Task: estimate the r²SCAN+rVV10 result for C6H4Cl2N2NiO (P2/c, no. 13).
Answer: magnetic moment per atom 0.00 μB per atom

Task: estimate the DFT (r2SCAN) result for BaCoUS3 (Cmcm).
Answer: magnetic moment per atom 0.17 μB per atom

Task: estimate the DFT (r2SCAN) result for Bi3NSc5 (P6_3/mcm, no. 193).
Answer: magnetic moment per atom 0.00 μB per atom

Task: estimate the r²SCAN+U result for Sr2ZnFeO6 (Fm-3m).
Answer: magnetic moment per atom 0.40 μB per atom

Q: What does r²SCAN+U+rVV10 give for Cl8HgMn2Sn (P2/m, no. 10)?
A: The magnetic moment per atom is 0.00 μB per atom.

Q: What does r²SCAN+U give for F12K2Ni3Tl (R-3m, no. 166)?
A: The magnetic moment per atom is 0.28 μB per atom.

Task: estimate the DFT (r2SCAN) result for NiSc3Zr (C2/m, no. 12).
Answer: magnetic moment per atom 0.12 μB per atom

Q: What does DFT (r2SCAN) give for Au2ScZn2Zr (P-3m1, no. 164)?
A: The magnetic moment per atom is 0.14 μB per atom.

Q: What does DFT (r2SCAN) give for B6CaMn2 (Immm, no. 71)?
A: The magnetic moment per atom is 0.00 μB per atom.

Task: estimate the DFT (r2SCAN) result for MoPd3V (C2/m, no. 12).
Answer: magnetic moment per atom 0.00 μB per atom

Q: What does DFT (r2SCAN) give for AlCrV2 (P4/mmm, no. 123)?
A: The magnetic moment per atom is 0.00 μB per atom.

Task: estimate the DFT (r2SCAN) result for Rh5Pt (Amm2).
Answer: magnetic moment per atom 0.30 μB per atom

Task: estimate the DFT (r2SCAN) result for HfIn3Sc5 (P6_3/mcm, no. 193).
Answer: magnetic moment per atom 0.17 μB per atom

Task: estimate the DFT (r2SCAN) result for CoFe4V5 (P4/mmm, no. 123).
Answer: magnetic moment per atom 0.07 μB per atom

Task: estimate the r²SCAN+U result for CeAl(BO3)2 (R-3).
Answer: magnetic moment per atom 0.10 μB per atom

Task: estimate the r²SCAN+U+rVV10 result for Br8CsFe2Li (C2/m, no. 12).
Answer: magnetic moment per atom 0.00 μB per atom